DFT results

Calculations on B on Ga's site next to a vacancy of As in zinc-blende GaAs (F-43m) (net spin 1 μB at charge 0 and 0 μB at charge -1, in a metastable form at charge 0) with DD-r2SCAN + one-dimensional multiphonon theory with HSE06 coupling (remark: the same atoms are lower as another defect; a lower electronic state was found; the pair isn't bound at some charges; one vibration describes it poorly; such values missed their lab check badly, and real capture can be far faster) yield a direct multiphonon-emission cross section for conduction-band electron capture at 300 K, q = 0 of 1.4e-14 cm².
With r2SCAN + one-dimensional multiphonon theory with HSE06 coupling, we obtain for a ruthenium substitutional on gallium in CuAu-I ordered In$_{0.5}$Ga$_{0.5}$As (net spin 0 μB at charge +1 and 1 μB at charge 0) (remark: one charge would lose its carrier to a band; such values missed their lab check badly, and real capture can be far faster) a σ$_p$ (direct multiphonon, 300 K, q = 0) of 2.5e-15 cm².